DFT results

[GGA-PBEsol] Ge1 Ir1 Pd1 Si1 [P4mm, No. 99]: volume = 15 Å³ per atom
[SevenNet-l3i5 (machine-learned potential)] In2GaAlSbAs2P [Cm]: formation enthalpy = -0.3 eV per atom